DFT results

Q: What does LDA give for SrYLuF8 in #5 (remark: doubtful: it includes the strain energy of another functional's geometry)?
A: The energy of mixing from SrY2F8 and SrLu2F8 in the C2/m structure is 0.842 meV/atom.